Within r²SCAN+rVV10, a short-circuited metal-ferroelectric-metal capacitor of P4mm PbZr0.5Ti0.5O3(001) with SrO-terminated SrMoO3(001) as the metal (17 cation planes thick, ending in (Zr,Ti)O2, ordered alloy, cubic perovskite SrMoO3 strained to fit the film, abrupt single-domain model, planes counted from the interface that the polarization points away from) (remark: not checked against measurements) is found to have an average atoms-in-molecules (AIM) charge per cation in cation layer 13 of 2.47 e, an average atoms-in-molecules (AIM) charge per cation in cation layer 14 of 1.40 e, an average atoms-in-molecules (AIM) charge per cation in cation layer 15 of 2.45 e, an average atoms-in-molecules (AIM) charge per cation in cation layer 16 of 1.39 e and an average atoms-in-molecules (AIM) charge per cation in cation layer 17 of 2.40 e.
a T-phase (P4mm) BaTiO3 (001) layer between two grounded Pd (001) contacts (17 cation planes thick, ending in BaO, fcc Pd strained to fit the film, abrupt single-domain model, planes counted from the interface that the polarization points away from) was studied in r²SCAN+rVV10 (remark: not checked against measurements), where its average atoms-in-molecules (AIM) charge per cation in cation layer 13 equals 1.56 e, its average atoms-in-molecules (AIM) charge per cation in cation layer 14 equals 2.29 e, its average atoms-in-molecules (AIM) charge per cation in cation layer 15 equals 1.56 e, its average atoms-in-molecules (AIM) charge per cation in cation layer 16 equals 2.27 e and its average atoms-in-molecules (AIM) charge per cation in cation layer 17 equals 1.51 e.
a T-phase (P4mm) BaTiO3 (001) layer between two grounded Al (001) contacts (16 cation planes thick, ending in TiO2 below and BaO above, fcc Al strained to fit the film, abrupt single-domain model, polarized toward the top interface, polarity named as it started, planes counted from the interface that the polarization points away from) was studied in r²SCAN+rVV10 (remark: not checked against measurements; the film lost most of its polarization as it relaxed; an electrode reconstructed), where its average atoms-in-molecules (AIM) charge per cation in cation layer 13 equals 2.25 e, its average atoms-in-molecules (AIM) charge per cation in cation layer 14 equals 1.56 e, its average atoms-in-molecules (AIM) charge per cation in cation layer 15 equals 2.22 e and its average atoms-in-molecules (AIM) charge per cation in cation layer 16 equals 1.48 e.
Within r²SCAN+rVV10, a shorted capacitor of tetragonal (P4mm) BaTiO3 (001) between Rh-ended RhAl(001) electrodes (16 cation planes thick, ending in TiO2 below and BaO above, CsCl-type RhAl strained to fit the film, abrupt single-domain model, polarized toward the top interface, reached by spontaneous reversal from the opposite polarity, planes counted from the interface that the polarization points away from) (remark: not checked against measurements; the electrode is strained by up to 5.7%) is found to have an average atoms-in-molecules (AIM) charge per cation in cation layer 13 of 2.28 e, an average atoms-in-molecules (AIM) charge per cation in cation layer 14 of 1.56 e, an average atoms-in-molecules (AIM) charge per cation in cation layer 15 of 2.27 e and an average atoms-in-molecules (AIM) charge per cation in cation layer 16 of 1.51 e.
a shorted capacitor of tetragonal (P4mm) PbZr0.5Ti0.5O3 (001) between Ag(001) electrodes (17 cation planes thick, ending in PbO, ordered alloy, fcc Ag strained to fit the film, single domain, planes counted from the interface that the polarization points away from) was studied in r²SCAN+rVV10 (remark: not checked against measurements; an interface reacted), where its average atoms-in-molecules (AIM) charge per cation in cation layer 13 equals 1.40 e, its average atoms-in-molecules (AIM) charge per cation in cation layer 14 equals 2.46 e, its average atoms-in-molecules (AIM) charge per cation in cation layer 15 equals 1.40 e, its average atoms-in-molecules (AIM) charge per cation in cation layer 16 equals 2.45 e and its average atoms-in-molecules (AIM) charge per cation in cation layer 17 equals 0.96 e.
Within r²SCAN+rVV10, t-BaTiO3(001) (space group P4mm) between Ru-terminated RuAl(001) electrodes in short circuit (16 cation planes thick, ending in TiO2 below and BaO above, CsCl-type RuAl strained to fit the film, abrupt single-domain model, polarized away from the top interface, planes counted from the interface that the polarization points away from) (remark: not checked against measurements; the electrode is strained by up to 5.9%) is found to have an average atoms-in-molecules (AIM) charge per cation in cation layer 13 of 1.56 e, an average atoms-in-molecules (AIM) charge per cation in cation layer 14 of 2.28 e, an average atoms-in-molecules (AIM) charge per cation in cation layer 15 of 1.57 e and an average atoms-in-molecules (AIM) charge per cation in cation layer 16 of 2.01 e.
Within r²SCAN+rVV10, a T-phase (P4mm) BaTiO3 (001) layer between two grounded Pt (001) contacts (13 cation planes thick, ending in TiO2, fcc Pt strained to fit the film, abrupt single-domain model, planes counted from the interface that the polarization points away from) (remark: not checked against measurements) is found to have an average atoms-in-molecules (AIM) charge per cation in cation layer 13 of 2.13 e.
Within r²SCAN+rVV10, t-PbTiO3(001) (space group P4mm) between Rh-terminated RhAl(001) electrodes in short circuit (16 cation planes thick, ending in TiO2 below and PbO above, CsCl-type RhAl strained to fit the film, abrupt single-domain model, polarized away from the top interface, planes counted from the interface that the polarization points away from) (remark: not checked against measurements; the electrode is strained by up to 7.8%) is found to have an average atoms-in-molecules (AIM) charge per cation in cation layer 13 of 1.43 e, an average atoms-in-molecules (AIM) charge per cation in cation layer 14 of 2.29 e, an average atoms-in-molecules (AIM) charge per cation in cation layer 15 of 1.43 e and an average atoms-in-molecules (AIM) charge per cation in cation layer 16 of 2.04 e.
a short-circuited metal-ferroelectric-metal capacitor of P4mm PbTiO3(001) with SrO-terminated SrRuO3(001) as the metal (17 cation planes thick, ending in TiO2, cubic perovskite SrRuO3 strained to fit the film, abrupt single-domain model, with Sn in place of all the outermost cations at its top interface, polarized away from the top interface, planes counted from the interface that the polarization points away from) was studied in r²SCAN+rVV10 (remark: not checked against measurements), where its average atoms-in-molecules (AIM) charge per cation in cation layer 13 equals 2.31 e, its average atoms-in-molecules (AIM) charge per cation in cation layer 14 equals 1.44 e, its average atoms-in-molecules (AIM) charge per cation in cation layer 15 equals 2.31 e, its average atoms-in-molecules (AIM) charge per cation in cation layer 16 equals 1.43 e and its average atoms-in-molecules (AIM) charge per cation in cation layer 17 equals 2.28 e.
t-PbTiO3(001) (space group P4mm) between Ru-terminated RuAl(001) electrodes in short circuit (17 cation planes thick, ending in TiO2, CsCl-type RuAl strained to fit the film, abrupt single-domain model, planes counted from the interface that the polarization points away from) was studied in r²SCAN+rVV10 (remark: not checked against measurements; the electrode is strained by up to 8.0%), where its average atoms-in-molecules (AIM) charge per cation in cation layer 13 equals 2.30 e, its average atoms-in-molecules (AIM) charge per cation in cation layer 14 equals 1.43 e, its average atoms-in-molecules (AIM) charge per cation in cation layer 15 equals 2.29 e, its average atoms-in-molecules (AIM) charge per cation in cation layer 16 equals 1.43 e and its average atoms-in-molecules (AIM) charge per cation in cation layer 17 equals 1.97 e.
a shorted capacitor of tetragonal (P4mm) BaTiO3 (001) between SrO-ended SrRuO3(001) electrodes (21 cation planes thick, ending in TiO2, cubic perovskite SrRuO3 strained to fit the film, abrupt single-domain model, planes counted from the interface that the polarization points away from) was studied in r²SCAN+rVV10 (remark: not checked against measurements), where its average atoms-in-molecules (AIM) charge per cation in cation layer 13 equals 2.30 e, its average atoms-in-molecules (AIM) charge per cation in cation layer 14 equals 1.56 e, its average atoms-in-molecules (AIM) charge per cation in cation layer 15 equals 2.30 e, its average atoms-in-molecules (AIM) charge per cation in cation layer 16 equals 1.56 e, its average atoms-in-molecules (AIM) charge per cation in cation layer 17 equals 2.30 e and its average atoms-in-molecules (AIM) charge per cation in cation layer 18 equals 1.56 e.
a shorted capacitor of polar (Pca21) Hf0.5Zr0.5O2 (001) between Si-ended CoSi2(001) electrodes (16 cation planes thick, ordered alloy, fluorite-type CoSi2 strained to fit the film, abrupt single-domain model, polarization counted from cubic fluorite, planes counted from the interface that the polarization points away from) was studied in r²SCAN+rVV10 (remark: not checked against measurements; the electrode is strained by up to 5.1%), where its average atoms-in-molecules (AIM) charge per cation in cation layer 13 equals 2.67 e, its average atoms-in-molecules (AIM) charge per cation in cation layer 14 equals 2.67 e, its average atoms-in-molecules (AIM) charge per cation in cation layer 15 equals 2.66 e and its average atoms-in-molecules (AIM) charge per cation in cation layer 16 equals 2.30 e.